At the r2SCAN level, Ba3Ga4O9 (100) (space group P-1, triclinic) shows an E_vac − E_VBM of 4.8 eV.
According to Boltzmann equation in r2SCAN+rVV10, CaBi2O4 (space group C2/m, monoclinic) has a fractional contribution of intermode tunnelling to κph at T = 300 K from the phonon Boltzmann equation in r2SCAN of 6.92 %, a highest-to-lowest directional ratio of lattice thermal conductivity κl at 300 K obtained by solving the BTE with r2SCAN force constants of 2.33, a lowest principal lattice thermal conductivity at 300 K from the phonon Boltzmann equation with r2SCAN force constants of 2.72 W/(m·K), a ⟨Γ/ω⟩ (phonon BTE, r2SCAN, 300 K) of 3.27 % and an orientation-averaged phonon thermal conductivity at 300 K from r²SCAN Boltzmann transport calculations of 4.10 W/(m·K).
At the r2SCAN level, Y3CuO (space group Cmcm, orthorhombic) shows a width of the spectral range with hyperbolic behavior of 0.00 eV, a metric chroma (C*) of 16, a perceptual lightness L* of 77, a CIE a* of -1, a CIELAB yellow-blue coordinate b* of 16 and a lowest of the three principal plasma energies of 1.71 eV.
At the r2SCAN level, ThFe2Al10 (space group Cmcm, orthorhombic) shows a signed spin polarisation of the current (majority +, minority −) of 0.00 %, an ωp,min over all directions of 1.77 eV, a max. eigenvalue of the ωp tensor of 2.20 eV, a ρλ figure of merit of 44.3 10⁻¹⁶ Ω m², a resistivity–mean free path product along the most favorable axis of 36.9 10⁻¹⁶ Ω m² and a product of bulk resistivity and mean free path along the least favourable axis of 57.6 10⁻¹⁶ Ω m².
According to PBE0, BaCaDy4O8 (space group Pmc21, orthorhombic) has a ρ of 7.68 g cm⁻³ and a decomposition energy (negative if stable) of 44 meV/atom.
According to r2SCAN, Y2MgCu2 (space group P4/mbm) has a ρ of 5.07 g cm⁻³, a decomposition energy (negative if stable) of -13 meV/atom, a cohesive energy (E_coh) of 3.78 eV/atom and a density of states at the Fermi energy of 1.07 per eV per atom.
According to r2SCAN, for the best-conducting or the mean polarisation, Sc4Pt3Ga (space group R-3m, rhombohedral) (remark: above a zero of ε1 at 2.34 eV that is too damped to count) has an energy of the lowest-lying plasmon mode for the most conducting or the mean polarization of 13.03 eV.
According to HSE06, Mg2CdO3 (space group P-3m1, trigonal) has a computed direct gap Eg^dir of 3.83 eV, a computed band gap including spin-orbit coupling of 3.67 eV, a ρ of 5.49 g cm⁻³ and a decomposition energy (negative if stable) of 55 meV/atom.
At the r2SCAN level, Dy2Cr2Fe12Al3 (space group R-3m, rhombohedral) shows a bulk elastic modulus of 116 GPa.
According to r2SCAN, Nb3C (space group C2221, orthorhombic) (spin polarization neglected) has a volume of 15 Å³ per atom.
At the HSE06 level, Mg2InPN4 (space group Pmn21, orthorhombic) shows a computed direct gap Eg^dir of 3.24 eV.
According to r2SCAN, from the Fermi surface, NaSr2Au4 (space group P-1, triclinic) has a directionally averaged Drude plasma energy of 3.24 eV.
At the r2SCAN+rVV10 level, TiSn2O4 (space group Pbam, orthorhombic) (spin polarization neglected) shows a G of 23.9 GPa and an elastic modulus (E) of 64.2 GPa.
At the r2SCAN level, tricalcium aluminate (space group I4/mmm, tetragonal) shows a largest eigenvalue of κ_lat (r2SCAN, phonon BTE, T = 300 K) of 8.43 W/(m·K).
According to Boltzmann equation in r2SCAN, with Ba's mass set to 40.1, barium manganese arsenide (space group P-3m1, trigonal) (temperature: 300, mass of: Ba, mass: 40.1) has a mean relative phonon linewidth at 300 K (BTE, r2SCAN, one element's mass changed) of 0.80 %, a relative coherence contribution to the lattice thermal conductivity at 300 K (BTE, r2SCAN, one element's mass changed) of 0.99 %, a Γ_4ph/Γ_total of heat-carrying phonons at 300 K (r2SCAN, BTE, mass of one element changed) of 7.2 % and a phonon MFP at 50% κL accumulation at 300 K from the r2SCAN BTE with the atomic mass of one element modified of 29.1 nm.
According to r2SCAN, Ti2CuSi2 (31-1) (space group C2/m, monoclinic) has a surface energy σ of 1.9 J/m2.